First-principles data

In experiments on MgTiO3 (R-3), the thermal conductivity is 7.53 W/(m K) (commercial dielectric ceramic grade). geikielite (MgTiO3) (R-3, #148) was studied in Boltzmann equation in r²SCAN, where its proportion of κL due to wave-like phonon tunnelling at 300 K (Boltzmann equation, r2SCAN) equals 4.69 %, its lattice thermal conductivity anisotropy ratio κ_max/κ_min at 300 K (BTE, r2SCAN) equals 1.08, its lattice contribution to the thermal conductivity along the least conducting axis at 300 K, calculated by solving the BTE with the r²SCAN functional equals 11.35 W/(m·K), its average phonon broadening relative to mode frequency at 300 K from the BTE with the r2SCAN functional equals 1.77 % and its isotropic average of the lattice thermal conductivity at 300 K at the r2SCAN level equals 11.98 W/(m·K). Experiment gives SnTe (Fm-3m) a thermal conductivity of 9.1 W/(m K) (300 K). SnTe (Pnma, #62) was studied in Boltzmann equation in r²SCAN+rVV10 (remark: relaxed again to a volume 9% larger than its try's), where its proportion of κL due to wave-like phonon tunnelling at 300 K (Boltzmann equation, r2SCAN) equals 4.00 %, its lattice contribution to the thermal conductivity along the least conducting axis at 300 K, calculated by solving the BTE with the r²SCAN functional equals 0.68 W/(m·K), its average phonon broadening relative to mode frequency at 300 K from the BTE with the r2SCAN functional equals 1.80 % and its orientation-averaged phonon thermal conductivity at 300 K from r²SCAN Boltzmann transport calculations equals 1.37 W/(m·K). Within Boltzmann equation in r²SCAN, CuAlSeS (Cc, #9) is found to have a proportion of κL due to wave-like phonon tunnelling at 300 K (Boltzmann equation, r2SCAN) of 1.71 %, a lattice thermal conductivity anisotropy ratio κ_max/κ_min at 300 K (BTE, r2SCAN) of 1.19, a lattice contribution to the thermal conductivity along the least conducting axis at 300 K, calculated by solving the BTE with the r²SCAN functional of 5.45 W/(m·K), an average phonon broadening relative to mode frequency at 300 K from the BTE with the r2SCAN functional of 2.34 % and an isotropic average of the lattice thermal conductivity at 300 K at the r2SCAN level of 5.97 W/(m·K). Within Boltzmann equation in r²SCAN, AgCuInGaTe4 (I-4, #82) is found to have a proportion of κL due to wave-like phonon tunnelling at 300 K (Boltzmann equation, r2SCAN) of 2.31 %, a lattice thermal conductivity anisotropy ratio κ_max/κ_min at 300 K (BTE, r2SCAN) of 1.07, a lattice contribution to the thermal conductivity along the least conducting axis at 300 K, calculated by solving the BTE with the r²SCAN functional of 3.47 W/(m·K), an average phonon broadening relative to mode frequency at 300 K from the BTE with the r2SCAN functional of 2.11 % and an orientation-averaged phonon thermal conductivity at 300 K from r²SCAN Boltzmann transport calculations of 3.64 W/(m·K). Within Boltzmann equation in r²SCAN+rVV10, MgTe (F-43m) is found to have a proportion of κL due to wave-like phonon tunnelling at 300 K (Boltzmann equation, r2SCAN) of 1.00 %, a lattice thermal conductivity anisotropy ratio κ_max/κ_min at 300 K (BTE, r2SCAN) of 1.00, a lattice contribution to the thermal conductivity along the least conducting axis at 300 K, calculated by solving the BTE with the r²SCAN functional of 15.24 W/(m·K), an average phonon broadening relative to mode frequency at 300 K from the BTE with the r2SCAN functional of 0.80 % and a mean phonon thermal conductivity κph at 300 K calculated using r2SCAN with van der Waals corrections of 15.24 W/(m·K). ZnSO3 (Pnma, #62) was studied in Boltzmann equation in r²SCAN, where its proportion of κL due to wave-like phonon tunnelling at 300 K (Boltzmann equation, r2SCAN) equals 22.74 %, its lattice thermal conductivity anisotropy ratio κ_max/κ_min at 300 K (BTE, r2SCAN) equals 1.18, its lattice contribution to the thermal conductivity along the least conducting axis at 300 K, calculated by solving the BTE with the r²SCAN functional equals 1.64 W/(m·K), its average phonon broadening relative to mode frequency at 300 K from the BTE with the r2SCAN functional equals 5.03 % and its isotropic average of the lattice thermal conductivity at 300 K at the r2SCAN level equals 1.78 W/(m·K). Within Boltzmann equation in r²SCAN, MgCdSe2 (P-4m2) is found to have a proportion of κL due to wave-like phonon tunnelling at 300 K (Boltzmann equation, r2SCAN) of 0.78 %, a lattice thermal conductivity anisotropy ratio κ_max/κ_min at 300 K (BTE, r2SCAN) of 1.20, a lattice contribution to the thermal conductivity along the least conducting axis at 300 K, calculated by solving the BTE with the r²SCAN functional of 6.70 W/(m·K), a mean relative phonon linewidth at 300 K (r2SCAN) of 1.1 % and an orientation-averaged phonon thermal conductivity at 300 K from r²SCAN Boltzmann transport calculations of 7.59 W/(m·K). Experimentally, MgSiO3 (enstatite, Pbca) has a thermal conductivity of 4.34 W/(m K) (293 K). Within Boltzmann equation in r²SCAN, MgSiO3 ilmenite is found to have a proportion of κL due to wave-like phonon tunnelling at 300 K (Boltzmann equation, r2SCAN) of 1.86 %, a lattice thermal conductivity anisotropy ratio κ_max/κ_min at 300 K (BTE, r2SCAN) of 1.40, a lattice contribution to the thermal conductivity along the least conducting axis at 300 K, calculated by solving the BTE with the r²SCAN functional of 20.13 W/(m·K), an average phonon broadening relative to mode frequency at 300 K from the BTE with the r2SCAN functional of 0.87 % and an isotropic average of the lattice thermal conductivity at 300 K at the r2SCAN level of 25.44 W/(m·K).